Simulation summary

ZrNiH3 in Cmcm
functional: DFT (r2SCAN)
formation energy from the elements: -0.48 eV/atom

Hg6SiSe8 in P-42m
functional: r²SCAN+rVV10
formation energy from the elements: -0.28 eV/atom